First-principles data

Si–O scission by HF(aq) in SiF₃-OPO(OH)₂ (PSG cluster model), extra explicit waters: 3, etchant: 1 M, mechanism: associative by ωB97M-V/C-PCM//B3LYP-D4 (remark: this method missed its lab check) => Gibbs free energy of the reactant complex relative to the separated reactants at 25 °C 6.9 kJ/mol, free energy of TS1 (Si–F formation with H transfer) relative to the isolated reactants at 25 °C 8.7 kJ/mol, Gibbs free energy of the first intermediate (adduct) relative to the separated reactants at 25 °C -31.1 kJ/mol, free energy of the second transition state (formation of the Si–O bond) relative to the isolated reactants at 25 °C -22.9 kJ/mol, ΔG of the second intermediate vs. separated reactants (adduct, 25 °C) -50.0 kJ/mol, Gibbs free energy change at 25 °C from the isolated reactants to the third transition state (transfer of hydrogen) -1.2 kJ/mol
Al(C₂H₅)₃Cl* ⟶ Al(C₂H₅)₃* + Cl* at the Al-terminated (110) facet of γ-phase TiAl by harmonic transition-state theory on r2SCAN+rVV10//rev-vdW-DF2 (remark: the same calculation in rev-vdW-DF2 missed its lab check on barriers; only an estimate, as no saddle converged; the slab's lower magnetic state isn't used) => log10 of the forward rate coefficient in s⁻¹ at 200 °C 6.5, log10 of the forward rate coefficient in s⁻¹ at 300 °C 7.6, log10 of the forward rate coefficient in s⁻¹ at 400 °C 8.4, log10(k_rev/s⁻¹) at 300 °C, per site at unit coverages 7.3
W(110)/wz-GaN(0001)/W(110) heterostructure under short-circuit conditions, 8 cation planes thick, bcc W strained to fit the film, single domain by HSE06 band edges on the r2SCAN+rVV10 line-up (remark: this method missed its lab check; an interface reacted; a band edge is near the Fermi level in r2SCAN+rVV10, so carriers may spill into the film; in GaN, electron barriers came out too high and hole barriers too low) => n-type SBH (polarization away from the interface) 0.66 eV, n-type Schottky barrier with polarisation pointing towards the interface 1.72 eV, hole barrier Φh at the interface with negative bound polarization charge 2.58 eV, hole SBH at the interface on the head side of the polarization vector 1.51 eV
gallium- and scandium-doped Pca2_1 ZrO₂ with the two dopants on 3.12% and 3.12% of the cation sites respectively and 1.56% of the O sites vacant for charge compensation, fully relaxed, one Zr₃₀GaScO₆₃ special quasirandom structure (SQS), single-domain, x_1 along the long axis and x_3 along P, with P referenced to fluorite by DFT-PBEsol (remark: not checked against measurements) => d33 -1.9 pm/V, d31 -2.0 pm/V, d32 -3.1 pm/V, d15 -3.1 pm/V, d24 11.4 pm/V, effective thin-film piezoelectric constant d33,f, clamped in plane, along c -3.59 pm/V
free-standing (110)-cut slab of CaF₂-type CeO₂ (Fm-3m) containing 7 cation planes, bare surfaces by r2SCAN+rVV10 (remark: not checked against measurements) => cation-plane spacing d(1–2), numbered from the outermost plane, mean of top and bottom 1.667 angstrom, cation-plane spacing d(2–3), numbered from the outermost plane, mean of top and bottom 2.037 angstrom, cation-plane spacing d(3–4), numbered from the outermost plane, mean of top and bottom 1.891 angstrom
the gas-phase oxidative addition MoCp2 + H2 → MoH2Cp2 by PBE0-D3(BJ)//ωB97X-D3(BJ) (remark: the same calculation in ωB97M-V missed its lab check on activation energies) => ΔH‡ (298 K, triplet path, vs. separated reactants) 73.7 kJ/mol
amorphous Al₂O₃ surface bearing 7.2 OH groups per nm², MoO2Cl2 adsorbed on a full inhibitor layer of (dimethylamino)trimethylsilane (bound by SiMe3(NMe2) + H* → SiC3H9* + C2H7N; 2.7 per nm²), A = 1.11 nm² per cell by transition-state theory on r2SCAN+rVV10 (remark: not checked against measurements; one patch of a glass that a learned potential made; the slab has a lower form; with estimated vibrations) => Arrhenius E_des for intact molecular desorption at 400 °C 0.50 eV, log10 of the pre-exponential factor for molecular desorption in s⁻¹ at 400 °C 16.4, log10 of the molecular desorption rate constant in s⁻¹ at 250 °C 11.5, log10 of the molecular desorption rate constant in s⁻¹ at 400 °C 12.7
gaseous CHCCHCCF2, 10 Pa in N₂ diluent (100 Pa) by unimolecular rate theory on r2SCAN-D4//PBE0-D3(BJ) (remark: the same calculation in ωB97M-V missed its lab check on main-group rates; faster routes may be missing) => upper bound on the total one-step unimolecular decomposition rate constant, as log10(k/s⁻¹), at 100 °C -25.9, upper bound on the total one-step unimolecular decomposition rate constant, as log10(k/s⁻¹), at 200 °C -16.8, upper bound on the total one-step unimolecular decomposition rate constant, as log10(k/s⁻¹), at 300 °C -10.9, upper bound on the total one-step unimolecular decomposition rate constant, as log10(k/s⁻¹), at 400 °C -6.8, temperature at which the maximum estimate of the total one-step unimolecular dissociation rate reaches 0.01 s⁻¹ 570 °C
amorphous InGaZnO4 of low density (5.53 g/cm³), O atom (bonded to 2 Ga and 1 Zn; 2.42 Å from the defect) at an O vacancy (charge +2; the missing O was bonded to 2 Ga and 2 Zn; nearest metals Zn at 2.1 Å, Ga at 2.3 Å, Ga at 2.4 Å, Zn at 2.4 Å and Ga at 2.9 Å) by DFT-r2SCAN (remark: not checked against measurements; a learned potential made the glass; without the cell's charged background, about 0.2 eV higher per unit of positive charge; with the core hole its sign may differ) => ΔEB(O 1s, initial state) with respect to the pristine-film O average 0.70 eV, initial-state oxygen 1s core-electron binding energy minus that of the same atom without the defect 0.45 eV
SrRu2P2 (I4/mmm), r2SCAN structure by r2SCAN + Boltzmann transport with a constant mean free path (remark: this method missed its lab check) => apparent carrier conc. n_Hall at 295 K (from magnitude of avg. RH) 3.49 ×10²² cm⁻³, ratio of Hall mobility to mean free path (in nm) at 295 K 0.878 cm² V⁻¹ s⁻¹
NH₂ on acac-precovered Ru(0001) (2.5 acac/nm²), 1.59 nm² cell, acac: acetylacetonate by r2SCAN+rVV10//rev-vdW-DF2 (remark: the same calculation in rev-vdW-DF2 missed its lab check on clean surfaces) => formation energy relative to NH₃(g) and H₂(g) -0.88 eV
dried a-SiO₂ slab with a free OH coverage of 1.4 nm⁻² and strained Si exposed at the surface, surface Si atom (bonded to 3 O, and to O of the adsorbate; 1.5 Å below the adsorbate-free surface's top heavy atom) beside reacted tBuCOOH (split into C5H9O2 (on Si) and H (on O)), adsorbed at a surface density of 0.69 × 10¹⁴ per cm² by r2SCAN+rVV10 (remark: one small patch, and a learned potential made the glass; the surface is metastable, as it has a lower form; other products may be lower) => distance from Si to its nearest bonded O neighbour 1.61 angstrom, largest bond length d(Si–O) 1.62 angstrom, Si(surface)-O(adsorbate) bond distance 1.66 angstrom